compound & symmetry & system & theory & remark & result & measured \\
\hline
UNi4Zn & F-43m & +2.4% biaxial strain in the (001) plane & DFT-PBEsol & - & density of states within about 0.2 eV of the Fermi energy 1.024 states/eV per atom; strain energy Es 10.43 meV per atom; mean in-plane normal stress in the tension-positive convention 5.321 GPa & - \\
SnBr2I2 & C2/c & - & r2SCAN+D3(BJ) & - & unit cell dimension a 13.38 Å; unit-cell edge length b 6.009 Å; lattice parameter c 11.48 Å; density ρ 4.271 g/cm3; average nearest-neighbour interatomic distance 2.553 Å; β (conventional cell) 116.2 deg & SnBr2I2 (phase not stated): density = 3.631 g/cm³ (288 K) \\
molybdenum cobalt gallium sulfide Mo4CoGaS8 & No. 216 & - & DFT-PBEsol & - & density ρ 5.418 g/cm3; average nearest-neighbour interatomic distance 2.217 Å; unit cell dimension a 9.805 Å; average nearest-neighbor distance at the 6-coordinate Mo site 2.455 Å & - \\
Ag-Al compound Ag5Al7 & No. 38 & - & DFT-HSE06 & - & formation energy from the elements -0.02 eV per atom & - \\
C6H12N4O8Ge & No. 2 & - & r2SCAN+D3(BJ) & without LO-TO splitting & maximum zone-center phonon frequency (no LO-TO splitting) 3353 1/cm & - \\
C10H4Br2N4S4 & No. 14 & under an applied pressure of 1 GPa & TASK & - & electron band mass 1.88 m₀ & - \\
orthorhombic tridymite (SiO2) & No. 20 & +3.6% [001]/[100] shear strain & DFT-r2SCAN & - & strain energy Es 1.798 meV per atom; stress in shear 0.963 GPa & - \\
iridium silicide Ir2Si & No. 189 & - & DFT-HSE06 & doubtful: it includes the strain energy of another functional's geometry & formation energy from the elements -0.45 eV per atom & - \\